Crystal & Space group & Method & Cohesive energy [eV/atom] \\
\hline
PbS2 & Pnnm & AFQMC & 3.425 \\